Simulation summary

amorphous InGaZnO₄ quenched at 270 K/ps, O atom (bonded to 1 In, 1 Ga and 2 Zn; 2.73 Å from the defect) at interstitial H (charge -1; as a hydroxyl; nearest metals Zn at 2.3 Å, In at 2.5 Å, In at 2.6 Å, In at 2.7 Å and In at 2.9 Å) by LAK on r²SCAN geometries (remark: such values missed their lab check; a learned potential made the glass; metals trap two of the electrons, and in HSE06 such forms are almost never as stable as charge +1) -> ¹⁷O QCC (C_Q) -4.18 MHz